Computed values

With LDA, we obtain for an atomically thin sheet of SnMoSe4 a work function Φ of 5.39 eV.
Calculations on monoclinic GaB3N2P2 [Cm, #8] with LDA (remark: doubtful: it includes the strain energy of another functional's geometry) yield a formation energy per atom of -0.41 eV per atom.
Calculations on tetragonal VFe2Co [P4/mmm, #123] (ε_[100] = -0.75%, uniaxial) with PBEsol (remark: doubtful) yield a DOS near EF (about ±0.2 eV) of 1.012 states/eV per atom, a mean carrier speed at the Fermi energy of 2.185 10⁵ m/s, a spin polarisation in the vicinity of the Fermi level of -62.12 %, a largest local spin magnetic moment μ_spin of 1.777 μ_B, an E_strained − E_unstrained of 0.381 meV/atom and a uniaxial tensile stress (negative in compression) of -1.355 GPa.
Calculations on rhombohedral AgScF4 [R-3m, #166] with PBE (remark: without LO-TO splitting) yield a highest Γ-point phonon frequency of 442 cm^-1.